Computed values

formula	symmetry	case	theory	remark	result
PrSCl	P4/nmm, no. 129	under +2.4% shear between [110] and [001]	r2SCAN meta-GGA	doubtful	E(ε) − E(0) 1.278 meV/atom
SrCuMnGe2	I-4m2, no. 119	-	DFT (PBEsol)	-	orbital magnetic moment μ_L of the most magnetic species 0.013 μB; Poisson's ratio from the Hill-averaged bulk and shear moduli 0.241; polycrystalline P-wave velocity 4.664 km/s; polycrystalline transverse sound velocity 2.724 km/s; Debye temperature from elastic constants 340.2 K
C6H6BrN	P2_1/m, no. 11	6 GPa	MS1	-	m_e* 2.54 mₑ
Cu2ZnSiS2Se2	P1, no. 1	-	PET-OMat-S (machine-learned potential)	-	polycrystalline shear modulus in the Voigt-Reuss-Hill approximation 31.93 GPa; VRH-averaged elastic modulus E 83.27 GPa; Poisson's ratio from the Hill-averaged bulk and shear moduli 0.304; polycrystalline P-wave velocity 4.965 km/s; polycrystalline transverse sound velocity 2.636 km/s; Debye temperature from elastic constants 323.1 K
Ge6Se5Te	C2/m, no. 12	-	r2SCAN meta-GGA	-	minimum first-shell distance around Ge 2.617 angstrom; longest Ge–neighbour distance in the first coordination sphere 3.169 angstrom
ScRh4In3	Pmmm, no. 47	-	MS-B86bl	-	average DOS within approximately ±0.2 eV of the Fermi level 0.294 states/eV per atom
Zr3MoSe6	R-3, no. 148	-	DFT (PBEsol)	-	net spin moment 0.1 μ_B/atom
AgBi3O6	P2/m, no. 10	at the lattice parameters of CuBi3O6	mBJ	-	calculated smallest direct gap 1.266 eV